* HfSiO4 [I4_1/amd], boron–silicon complex (B_Si–Si_Hf), charge -2, spin 1/2, about Cs symmetry, nucleus: Si with 3 O at 1.75 to 1.80 Å, part of the defect and with the most spin: DD-PBE0 on HSE06 geometries net spin on the atom (in its Voronoi cell) 0.608 electrons
* beta-Ga2O3 [C2/m], Li on Ga's site next to N on O's site, charge +3, at a 4-fold site of Ga and a 3-fold site of O, C1 symmetry, local vibrational mode: the 2nd highest of 3, mainly a stretch of O-N: HSE06 at r2SCAN's lattice (remark: its lab check passed, but had no case like this) harmonic wavenumber 1377 cm-1
* cleavage of the Zr–O bond by aqueous HF2⁻ in the Zr(OH)F2-OZr(OH)3 cluster model of ZrO2, 3 addl. explicit H2O, 1 M etchant, alt. path (not lowest found), ligand association at the metal first: ωB97M-V/C-PCM//B3LYP-D4 (remark: this method missed its lab check; the metal has fewer neighbors than in many solids, so may react far more easily than its film; the metal may hold too few waters; ωB97M-V's barriers on metals are below measured ones; forms with a further bridge, which can be much lower, were left out) Gibbs energy barrier at 25 °C (largest rise from the reactants or any minimum reached first) 43.1 kJ/mol
* protolytic elimination of HCl from SnClI + HI to form SnI2 in the gas phase: ωB97X-D3(BJ) Sn-I distance (new bond in the first product) 2.67 Å, Sn-I Mayer bond order (new bond in the first product) 1.12, Hirshfeld charge on the Sn in the first product 0.35 e, H-Cl distance (new bond in the second product) 1.28 Å, H-Cl Mayer bond order (new bond in the second product) 0.99
* α-cristobalite SiO2(101) with 4.9 single silanols per nm², etch step (*CH2)2(*O)SiF + H2O(g) → (*CH2)2SiF(OH) + *OH (H2O breaking the Si-O back bond; CH2 in place of two of the site's O neighbours), 1.63 nm² cell: HSE06-D3(BJ)//r2SCAN+rVV10 with a CCSD(T) cluster correction (remark: not checked against measurements) adsorption energy before reaction (negative if bound) -0.65 eV, reaction energy (from the separated reactants to the product) 0.42 eV
* clean Ru(0001) surface, band of the symmetric Ru-N stretch of N bonded to two C and two Ru (mixed with the motion of the slab's own bonds; one mode per cell) at the reacting site before the step SiMe3* → SiMe2* + Me* (earlier: SiMe3(NMe2) dissociates at its bond to NMe2), 1.0 nm² supercell: r2SCAN+rVV10 (remark: not checked against measurements) infrared intensity (per cell, field normal to the surface) 0.8 km/mol
* amorphous multicomponent oxide with In, Ga and Zn cations in a mole ratio of 4:1:1, O atom (bonded to 4 In; to 3 In without the defect; 3.15 Å from the defect) at an O vacancy (charge +2; the missing O was bonded to 3 In; nearest metals In at 2.3 Å, In at 2.4 Å, In at 2.8 Å, In at 3.6 Å and In at 3.6 Å): HSE06 on r2SCAN geometries (remark: such values missed their lab check; a learned potential made the glass; includes a lasting rearrangement of the glass; the sign means little, as η is near 1) quadrupole coupling C_Q of ¹⁷O 2.98 MHz
* amorphous In-Zn-O with In:Zn = 1:2, Zn atom (bonded to 4 O at 1.95 to 2.03 Å) (the lower in coupling of 2 such), quenched sample no. 3, free of defects: r2SCAN (remark: such values missed their lab check; a learned potential made the glass) quadrupole coupling C_Q of ⁶⁷Zn 14.8 MHz, field-gradient asymmetry η 0.77
* zinc-blende GaP [F-43m], P on Ga's site, net spin 0 μB at charge +2 and 1 μB at charge +1: HISS mass-weighted displacement ΔQ between the charge states (+2/+1) 3.05 amu^½ Å, largest displacement of an atom between the charge states (+2/+1) 0.30 Å
* GeO2 (amorphous), one Ar atom, at one cell's bottleneck, in a ring of 7 Ge and 7 O atoms, centred 2.36 Å from the nearest atom of the undisturbed glass, closest contact Ar to O 2.77 Å, at the transition state: r2SCAN+rVV10 (remark: a learned potential made the glass) harmonic wavenumber of the guest with the glass held still (highest mode) 200 cm-1, harmonic wavenumber of the guest with the glass held still (2nd highest mode) 120 cm-1
* gaseous MoOCl(NEtMe), name: chloro(ethylmethylamido)oxomolybdenum: binary-encounter-Bethe (BEB) theory on G0W0 levels//ωB97X-D3(BJ) (remark: not checked against measurements; a ground state's spin is unsure) total electron-impact ionization cross section at 50 eV 20.1 Å², total electron-impact ionization cross section at 70 eV 21.3 Å², total electron-impact ionization cross section at 100 eV 20.8 Å², total electron-impact ionization cross section at 200 eV 16.6 Å², total electron-impact ionization cross section at 500 eV 9.80 Å², total electron-impact ionization cross section at 1000 eV 5.96 Å²
* a shorted capacitor of wurtzite Ga0.67Sc0.33N (0001) between Hf-ended HfN(111) electrodes, 8 cation planes thick, ordered alloy with zigzag chains of the rarer cation, rock-salt HfN strained to fit the film, single domain, planes counted from the interface that the polarization points away from: r2SCAN+rVV10 (remark: not checked against measurements; an interface reacted) out-of-plane polar cation-anion offset in cation plane 7 0.61 Å, out-of-plane polar cation-anion offset in cation plane 8 -1.99 Å
* wurtzite GaN alloyed with Ca and Si at 8.33% and 8.33% of the cation sites, respectively, (0001) epitaxial film, 0% biaxial strain, alloy modeled by one Ga40Ca4Si4N48 SQS: r2SCAN+rVV10 effective coordination number of N 3.7, mean bond length of N 1.928 Å
* MgO, mercury incorporated on the magnesium sublattice, charge +2, spin 1, about Oh symmetry, nucleus: Mg with 6 O at 2.05 to 2.16 Å, 3.05 Å from the atom with the most spin, mean of 12 alike: DD-PBE0 on HSE06 geometries (remark: the isotropic part lacks core polarization) isotropic ²⁵Mg hyperfine coupling a 0.56 MHz, axial ²⁵Mg hyperfine coupling b (A∥ = a + 2b) -0.06 MHz
* bare Pt(111), surface Pt atom (bonded to 9 Pt, and to N and Hf of the adsorbate; 0.3 Å above the adsorbate-free surface's top heavy atom) beside the adsorbed product of the step Hf(NMe2)4 → Hf(NMe2)3* + NMe2*, coverage 0.94 per nm²: r2SCAN ΔSCF on r2SCAN+rVV10 geometries (remark: its lab check passed, but had no case like this; the program warned about the relaxation's electronic state; the product may have lower forms) core-level Pt 4f7/2 binding energy (from the Fermi level, calibrated to one measured line) 71.33 eV, core-level Pt 4f7/2 binding-energy shift (relative to the substrate's own line) 0.27 eV, initial-state part of the Pt 4f7/2 shift (relative to the substrate's own line) 0.10 eV, final-state (screening) part of the Pt 4f7/2 shift (relative to the substrate's own line) 0.17 eV
* o-HfO2 (Pca2₁, polar) with 3.12% of O sites vacant and uncompensated, constrained to polar-phase (001) (ε_biaxial = +2%), own most stable orientation, Hf32O62 per cell: r2SCAN (remark: not checked against measurements) energy relative to the polar Pca21 film -9.3 meV per formula unit
* hydroxyl-terminated α-Al2O3(0001) (15.3 μ-OH/nm²), band of the bend of CH bonded to two C (the 3rd highest in wavenumber of 9 such; 2 modes per cell) at the reacting site after the step O-H* + SiPh(OMe)3 → O-SiPh(OMe)2* + MeOH, 1.4 nm² supercell: r2SCAN+rVV10 (remark: not checked against measurements; the product may have lower forms) infrared intensity (per cell, field normal to the surface) 1.6 km/mol
* amorphous In-Zn-O with In:Zn = 5:1, O atom (neighbours In at 2.17 Å (which has 6 O), In at 2.18 Å (4 O), In at 2.21 Å (6 O), In at 2.25 Å (5 O); 2.41 Å from the defect) at an O vacancy (charge 0; the missing O was bonded to 4 In; nearest metals In at 1.9 Å, In at 1.9 Å, In at 2.3 Å, In at 2.4 Å and In at 3.8 Å): r2SCAN with half a core hole (remark: such values missed their lab check; a learned potential made the glass; it may ionize in a larger cell) shift of the onset of the O K-edge absorption (relative to the same atom without the defect) -0.71 eV, shift of the centroid of the O K-edge absorption (relative to the same atom without the defect) -0.38 eV
* Rh_i in amorphous Zn2SiO4, electron chemical potential at midgap: DD-PBE0 on r2SCAN geometries (remark: not checked against measurements; a learned potential made the glass) most stable charge state 3 e
* Ca/Nb co-substituted Pca2₁ HfO2 (Ca on 6.25% of cation sites, Nb on 12.5% of cation sites), fully relaxed, single Hf26Nb4Ca2O64 SQS: HSE06 on r2SCAN+rVV10 geometries (remark: not checked against measurements) calculated band gap (counting any defect levels) 4.54 eV
* gas-phase dissociation GaMe2(iPr-amd) → GaMe(iPr-amd) + CH3, iPr-amd: N,N'-diisopropylacetamidinato: PBE0-D3(BJ)//ωB97X-D3(BJ) (remark: not checked against measurements) bond dissociation energy at 0 K 3.24 eV
* aqueous oxidation of the Si-H bond of SiH(CH3)2-H (a cluster model of hydrogen-rich SiC or SiCO) by H2O2, 3 extra explicit H2O, [etchant] = 1 M, multistep oxidation, not the lowest path found: PBE0-D3(BJ)/SMD//B3LYP-D4 (remark: this method missed its lab check) Gibbs energy barrier at 25 °C (largest rise from the reactants or any minimum reached first) 150.3 kJ/mol
* 4H-SiC, silicon–fluorine complex (Si_C–F_i), C(h) site, total magnetization 0 μ_B (q = +1) and 1 μ_B (q = 0), metastable structure at q = +1: DD-r2SCAN (remark: one charge is never the lowest (negative U); the carrier changes its orbital on the way; one vibration describes it poorly; such barriers missed their lab check, and real ones can be far lower) classical capture barrier from the configuration-coordinate curves (hole capture at charge 0) 0.31 eV
* Mo3Si [Pm-3n], copper incorporated on the silicon sublattice, rich limits from the elemental reference phases or the onset of spontaneous vacancy formation, neglecting secondary compound phases: r2SCAN (remark: not checked against measurements) solution energy (Mo-rich, Cu from bulk Cu) 0.17 eV, solution energy (Si-rich, Cu from bulk Cu) 1.50 eV
* amorphous In-Ga-Zn oxide (In:Ga:Zn = 3:1:1), Zn atom (bonded to 4 O; 3.67 Å from the defect) at interstitial H (charge -1; as a hydroxyl; nearest metals In at 2.7 Å, In at 2.7 Å, In at 2.7 Å, In at 2.8 Å and Ga at 3.1 Å): LAK on r2SCAN geometries (remark: such values missed their lab check; a learned potential made the glass; metals trap two of the electrons, and in HSE06 such forms are almost never as stable as charge +1; includes a lasting rearrangement of the glass) quadrupole coupling C_Q of ⁶⁷Zn 12.6 MHz
* β-Si3N4 [P63/m], interstitial Rh, charge 0, spin 1/2, about C1 symmetry, nucleus: Si with 4 N at 1.74 to 1.76 Å, 2.52 Å from the atom with the most spin: DD-PBE0 on HSE06 geometries (remark: the isotropic part lacks core polarization) isotropic ²⁹Si hyperfine coupling a 5.35 MHz, axial ²⁹Si hyperfine coupling b (A∥ = a + 2b) 0.30 MHz
* amorphous In-Ga oxide (In:Ga = 2:1), In atom (bonded to 5 O; 3.76 Å from the defect) at interstitial H (charge -1; as H on metal; nearest metals In at 1.8 Å, Ga at 2.5 Å, Ga at 2.8 Å, Ga at 2.9 Å and Ga at 3.0 Å): r2SCAN (remark: not checked against measurements; a learned potential made the glass; usually not the lowest form at this charge; includes a lasting rearrangement of the glass; without the cell's charged background, about 0.2 eV higher per unit of positive charge; with the core hole its sign may differ) initial-state In 1s binding-energy shift (relative to its element's mean in the defect-free film) -0.05 eV, initial-state In 1s binding-energy shift (relative to the same atom without the defect) 0.33 eV
* N out-diffusion at the Si/Ti-terminated C54-TiSi2(131) surface, axes a < b < c, the most weakly bound atom of an adsorbed layer of 9.5 N atoms/nm² (7 per cell), with the others left on the surface, from its most stable site up to 2.15 Å deep to that on the surface: rev-vdW-DF2 + harmonic transition-state theory (remark: not checked against measurements; the layer reconstructs the surface, and other reconstructions may be lower; a lower route may have been missed) log10 of the rate constant in s⁻¹ (200 °C) -8.4, log10 of the rate constant in s⁻¹ (300 °C) -4.7, log10 of the rate constant in s⁻¹ (400 °C) -2.0
* AlN, zirconium–zirconium complex (Zr_Al–Zr_Al), charge +1, spin 1/2, about Cs symmetry, nucleus: Al with 4 N at 1.88 to 1.89 Å, 5.33 Å from the atom with the most spin: HSE06 quadrupole coupling eQVzz/h of ²⁷Al 1.46 MHz, field-gradient asymmetry η 0.51, net spin on the atom (in its Voronoi cell) 0.004 electrons, net s spin on the atom (in its PAW sphere) 0.001 electrons, net p spin on the atom (in its PAW sphere) 0.001 electrons
* Ru_Ni substitutional defect at the (111) twin boundary of MnP-type NiSi, areal solute density 0.88 atoms/nm²: LAK + Landauer transport (remark: the same calculation in r2SCAN missed its lab check on pure metals' clean boundaries; may not be converged) specific resistance added to the clean boundary's 0.050 fΩ m², specific resistance 1.67 fΩ m², mean electron reflection probability 50.4 %, Landauer conductance per area 0.3013 ×10¹⁵ S/m²
* reaction HCOOH* → HCO* + OH* on Rh(211) precovered with 1.7 (MeCp) per nm², 1.78 nm² surface supercell: harmonic transition-state theory on r2SCAN+rVV10//rev-vdW-DF2 (remark: the same calculation in rev-vdW-DF2 missed its lab check on clean surfaces' barriers; the layer rearranges into a lower form than its reference; the layer has a lower arrangement that the search missed; the slab's lower magnetic state isn't used) log10 of the backward rate constant in s⁻¹ (300 °C, per site at unit coverages) 2.0
* low-density amorphous InGaZnO4 (4.75 g/cm³), O atom (bonded to 2 In, 1 Ga and 1 Zn; 3.48 Å from the defect) at interstitial H (charge +1; as a hydroxyl; nearest metals Ga at 2.4 Å, Zn at 2.6 Å, In at 2.7 Å, Ga at 3.2 Å and Zn at 3.3 Å): r2SCAN (remark: such values missed their lab check; a learned potential made the glass; includes a lasting rearrangement of the glass) quadrupole coupling C_Q of ¹⁷O -2.26 MHz, field-gradient asymmetry η 0.86